First-principles data

r²SCAN on r²SCAN+rVV10 geometries gives the adsorbed product of the step O-H* + O-Hf(NEt2)3* → (O)2Hf(NEt2)2* + HNEt2 (earlier: Hf(NEt2)4 binds at O-H and loses NEt2 as HNEt2) on amorphous SiO2 with 4.1 OH per nm² (coverage 0.69 per nm²) (remark: one small patch, and a learned potential made the glass; the surface is metastable, as it has a lower form; the product may have lower forms) a ΔE_vac relative to the adsorbate-free surface of -0.28 eV.